Computed values

Compound & Space group & Theory & Result \\
\hline
Sc$_2$Ru$_3$Zn & R-3m, No. 166 & DFT-r2SCAN & interband imaginary permittivity ε″ at 0.5 eV 81; interband imaginary permittivity ε″ at 0.75 eV 61; interband imaginary permittivity ε″ at 1 eV 51; interband imaginary permittivity ε″ at 1.25 eV 40; interband imaginary permittivity ε″ at 1.5 eV 38; interband imaginary permittivity ε″ at 2 eV 25 \\
BaNi$_2$Sb$_2$ & I4/mmm, No. 139 & DFT-r2SCAN & interband imaginary permittivity ε″ at 0.5 eV 21; interband imaginary permittivity ε″ at 0.75 eV 25; interband imaginary permittivity ε″ at 1 eV 30; interband imaginary permittivity ε″ at 1.25 eV 24; interband imaginary permittivity ε″ at 1.5 eV 12; interband imaginary permittivity ε″ at 2 eV 8.8 \\
W3NiP4 & Pm & DFT-r2SCAN & interband imaginary permittivity ε″ at 0.5 eV 49; interband imaginary permittivity ε″ at 0.75 eV 35; interband imaginary permittivity ε″ at 1 eV 30; interband imaginary permittivity ε″ at 1.25 eV 27; interband imaginary permittivity ε″ at 1.5 eV 24; interband imaginary permittivity ε″ at 2 eV 22 \\
Ag$_6$AuSn & Pmm2, No. 25 & DFT-r2SCAN & interband imaginary permittivity ε″ at 3 eV 5.0; interband imaginary permittivity ε″ at 5 eV 4.0 \\
Mg$_3$PtN & Pm-3m, No. 221 & DFT-r2SCAN & interband imaginary permittivity ε″ at 0.5 eV 2.3; interband imaginary permittivity ε″ at 0.75 eV 3.2; interband imaginary permittivity ε″ at 1 eV 8.3; interband imaginary permittivity ε″ at 1.25 eV 10; interband imaginary permittivity ε″ at 1.5 eV 7.6; interband imaginary permittivity ε″ at 2 eV 8.1 \\
antiperovskite Y$_3$SnC & - & DFT-r2SCAN & interband imaginary permittivity ε″ at 3 eV 9.7; interband imaginary permittivity ε″ at 5 eV 8.2 \\
LaScGe$_3$ & P6$_3$/mmc, No. 194 & DFT-r2SCAN & interband imaginary permittivity ε″ at 0.5 eV 18; interband imaginary permittivity ε″ at 0.75 eV 16; interband imaginary permittivity ε″ at 1 eV 29; interband imaginary permittivity ε″ at 1.25 eV 27; interband imaginary permittivity ε″ at 1.5 eV 21; interband imaginary permittivity ε″ at 2 eV 19 \\
ScRh$_2$Cu & P4/mmm, No. 123 & DFT-r2SCAN & interband imaginary permittivity ε″ at 0.5 eV 44; interband imaginary permittivity ε″ at 0.75 eV 40; interband imaginary permittivity ε″ at 1 eV 39; interband imaginary permittivity ε″ at 1.25 eV 30; interband imaginary permittivity ε″ at 1.5 eV 18; interband imaginary permittivity ε″ at 2 eV 21 \\
Ca$_2$Pd$_{17}$ & R-3m, No. 166 & DFT-r2SCAN & interband imaginary permittivity ε″ at 3 eV 11; interband imaginary permittivity ε″ at 5 eV 4.9 \\
CaIn$_2$Ga$_4$ & Cmcm, No. 63 & DFT-r2SCAN & interband imaginary permittivity ε″ at 3 eV 17; interband imaginary permittivity ε″ at 5 eV 4.9 \\
Au$_3$Sn$_2$Bi$_2$ & C2/m, No. 12 & r²SCAN+rVV10 & interband imaginary permittivity ε″ at 0.5 eV 99; interband imaginary permittivity ε″ at 0.75 eV 91; interband imaginary permittivity ε″ at 1 eV 64; interband imaginary permittivity ε″ at 1.25 eV 46; interband imaginary permittivity ε″ at 1.5 eV 35; interband imaginary permittivity ε″ at 2 eV 25 \\
ZnAl$_5$S$_8$ & F-43m, No. 216 & DFT-r2SCAN & interband imaginary permittivity ε″ at 0.5 eV 6.1; interband imaginary permittivity ε″ at 0.75 eV 2.9; interband imaginary permittivity ε″ at 1 eV 1.4; interband imaginary permittivity ε″ at 1.25 eV 0.28; interband imaginary permittivity ε″ at 1.5 eV 0.07; interband imaginary permittivity ε″ at 2 eV 0.18 \\